First-principles data

## MgP2 [Pna21]
Boltzmann equation in r2SCAN+rVV10 results
ratio of the best direction's lattice thermal conductivity to the worst's at 300 K by the Boltzmann equation in r2SCAN: 1.33
lattice thermal conductivity in its worst direction at 300 K by the Boltzmann equation in r2SCAN: 10.13 W/(m K)
mean width of the phonons, as a share of their frequency, in r2SCAN with dispersion forces at 300 K: 1.0 %
mean lattice thermal conductivity at 300 K by the Boltzmann equation in r2SCAN: 11.47 W/(m K)

## orthorhombic ErAsSe [No. 62]
Boltzmann equation in r2SCAN+rVV10 results
remark: without scattering by electrons; metallic, and in good metals electrons carry most of the heat; the lattice part leaves out scattering by electrons, so may be too high
ratio of the best direction's lattice thermal conductivity to the worst's at 300 K by the Boltzmann equation in r2SCAN: 3.09
lattice thermal conductivity in its worst direction at 300 K by the Boltzmann equation in r2SCAN: 2.81 W/(m K)
mean lattice thermal conductivity in r2SCAN with dispersion forces at 300 K: 6.4 W/(m K)

## cubic ordered AlSb₀.₁₂₅As₀.₈₇₅ [No. 216]
Boltzmann equation in r2SCAN results
ratio of the best direction's lattice thermal conductivity to the worst's at 300 K by the Boltzmann equation in r2SCAN: 1.00
lattice thermal conductivity in its worst direction at 300 K by the Boltzmann equation in r2SCAN: 57.19 W/(m K)
mean width of the phonons, as a share of their frequency, at 300 K by the Boltzmann equation in r2SCAN: 0.30 %
mean lattice thermal conductivity at 300 K by the Boltzmann equation in r2SCAN: 57.19 W/(m K)
mean lattice thermal conductivity in r2SCAN at 300 K in grains of 20 nm: 6.27 W/(m K)

## monoclinic CdMg₂Te₃ [No. 9]
Boltzmann equation in r2SCAN results
ratio of the best direction's lattice thermal conductivity to the worst's at 300 K by the Boltzmann equation in r2SCAN: 1.16
lattice thermal conductivity in its worst direction at 300 K by the Boltzmann equation in r2SCAN: 4.73 W/(m K)
mean width of the phonons, as a share of their frequency, at 300 K by the Boltzmann equation in r2SCAN: 1.09 %
mean lattice thermal conductivity at 300 K by the Boltzmann equation in r2SCAN: 5.00 W/(m K)
mean lattice thermal conductivity in r2SCAN at 300 K in grains of 20 nm: 1.16 W/(m K)

## Ho2CdTe4 [Fd-3m]
Boltzmann equation in r2SCAN results
ratio of the best direction's lattice thermal conductivity to the worst's at 300 K by the Boltzmann equation in r2SCAN: 1.00
lattice thermal conductivity in its worst direction at 300 K by the Boltzmann equation in r2SCAN: 2.33 W/(m K)
mean width of the phonons, as a share of their frequency, in r2SCAN at 300 K: 1.8 %
mean lattice thermal conductivity at 300 K by the Boltzmann equation in r2SCAN: 2.33 W/(m K)

## Ag3Hg2In3Te8 [P-4]
Boltzmann equation in r2SCAN+rVV10 results
ratio of the best direction's lattice thermal conductivity to the worst's at 300 K by the Boltzmann equation in r2SCAN: 1.24
lattice thermal conductivity in its worst direction at 300 K by the Boltzmann equation in r2SCAN: 0.60 W/(m K)
mean width of the phonons, as a share of their frequency, at 300 K by the Boltzmann equation in r2SCAN: 5.53 %
mean lattice thermal conductivity in r2SCAN with dispersion forces at 300 K: 0.69 W/(m K)

## rhombohedral Cr₂Ba₃S₆ [No. 167]
Boltzmann equation in r2SCAN results
remark: without scattering by spins
ratio of the best direction's lattice thermal conductivity to the worst's at 300 K by the Boltzmann equation in r2SCAN: 1.64
lattice thermal conductivity in its worst direction at 300 K by the Boltzmann equation in r2SCAN: 1.77 W/(m K)
mean lattice thermal conductivity in r2SCAN at 300 K: 2.15 W/(m K)

## orthorhombic GaY₂S [No. 63]
Boltzmann equation in r2SCAN results
remark: without scattering by electrons; metallic, and in good metals electrons carry most of the heat; the lattice part leaves out scattering by electrons, so may be too high
ratio of the best direction's lattice thermal conductivity to the worst's at 300 K by the Boltzmann equation in r2SCAN: 2.45
lattice thermal conductivity in its worst direction at 300 K by the Boltzmann equation in r2SCAN: 6.12 W/(m K)
mean lattice thermal conductivity in r2SCAN at 300 K: 11.08 W/(m K)

## tetragonal ordered Cd₀.₅Zn₀.₅PbAs₂ [No. 82]
Boltzmann equation in r2SCAN+rVV10 results
remark: without scattering by electrons; metallic, and in good metals electrons carry most of the heat; the lattice part leaves out scattering by electrons, so may be too high
ratio of the best direction's lattice thermal conductivity to the worst's at 300 K by the Boltzmann equation in r2SCAN: 1.10
lattice thermal conductivity in its worst direction at 300 K by the Boltzmann equation in r2SCAN: 7.39 W/(m K)
mean lattice thermal conductivity in r2SCAN with dispersion forces at 300 K: 7.89 W/(m K)

## orthorhombic MnCa₂As₂ [No. 72]
Boltzmann equation in r2SCAN+rVV10 results
remark: without scattering by spins
ratio of the best direction's lattice thermal conductivity to the worst's at 300 K by the Boltzmann equation in r2SCAN: 1.75
lattice thermal conductivity in its worst direction at 300 K by the Boltzmann equation in r2SCAN: 2.61 W/(m K)
mean lattice thermal conductivity in r2SCAN with dispersion forces at 300 K: 3.57 W/(m K)

## orthorhombic FeMgO₄ [No. 63]
Boltzmann equation in r2SCAN results
remark: without scattering by spins
ratio of the best direction's lattice thermal conductivity to the worst's at 300 K by the Boltzmann equation in r2SCAN: 1.70
lattice thermal conductivity in its worst direction at 300 K by the Boltzmann equation in r2SCAN: 7.16 W/(m K)
mean lattice thermal conductivity at 300 K by the Boltzmann equation in r2SCAN: 8.96 W/(m K)
mean lattice thermal conductivity in r2SCAN at 300 K in grains of 50 nm: 5.6 W/(m K)

## pyrite-type PbO₂
Boltzmann equation in r2SCAN results
remark: without scattering by electrons
ratio of the best direction's lattice thermal conductivity to the worst's at 300 K by the Boltzmann equation in r2SCAN: 1.00
lattice thermal conductivity in its worst direction at 300 K by the Boltzmann equation in r2SCAN: 4.78 W/(m K)
mean lattice thermal conductivity in r2SCAN at 300 K: 4.8 W/(m K)